Simulation summary

According to r2SCAN meta-GGA, MnCo3Ga4 (P4/mmm, No. 123) has a maximum local magnetic moment of 3.19 μB, a J_s of 0.26 T, an absolute DOS spin polarization at E_F of 18 % and a ferromagnetic stabilization energy relative to the lowest competing magnetic order of 11 meV per magnetic atom.
At the r²SCAN+U level, ZnMnO2 (I-42m, No. 121) shows a maximum local magnetic moment of 4.03 μB, a J_s of 0.00 T and a ferromagnetic stabilization energy relative to the lowest competing magnetic order of -98 meV per magnetic atom.
According to r2SCAN meta-GGA, Ba2Nb2O5 (P4/nmm, No. 129) has a maximum local magnetic moment of 0.31 μB, a J_s of 0.00 T, an absolute DOS spin polarization at E_F of 0.00 % and a ferromagnetic stabilization energy relative to the lowest competing magnetic order of -6 meV per magnetic atom.
At the r2SCAN meta-GGA level, HfV6Rh (P4/mmm, No. 123) (remark: the magnetic order is undecided) shows a maximum local magnetic moment of 1.36 μB, a J_s of 0.18 T, an absolute DOS spin polarization at E_F of 2 % and a ferromagnetic stabilization energy relative to the lowest competing magnetic order of -11 meV per magnetic atom.
According to r²SCAN+rVV10, ScSn2Bi3 (Pbam, No. 55) has a maximum local magnetic moment of 0.21 μB, a J_s of 0.00 T and an absolute DOS spin polarization at E_F of 1 %.
According to r2SCAN meta-GGA, Cr9Si7 (P312, No. 149) has a maximum local magnetic moment of 2.78 μB, a J_s of 0.00 T, an absolute DOS spin polarization at E_F of 0.00 % and a ferromagnetic stabilization energy relative to the lowest competing magnetic order of -107 meV per magnetic atom.
According to r2SCAN meta-GGA, NbV3Pd8 (Pmmm, No. 47) has a maximum local magnetic moment of 1.64 μB, a J_s of 0.00 T, an absolute DOS spin polarization at E_F of 0.00 % and a ferromagnetic stabilization energy relative to the lowest competing magnetic order of -111 meV per magnetic atom.
At the r²SCAN+rVV10 level, TiGeNbTe4 (P-1, No. 2) (remark: the magnetic order is undecided) shows a maximum local magnetic moment of 0.43 μB, a J_s of 0.03 T, an absolute DOS spin polarization at E_F of 15 % and a ferromagnetic stabilization energy relative to the lowest competing magnetic order of 1 meV per magnetic atom.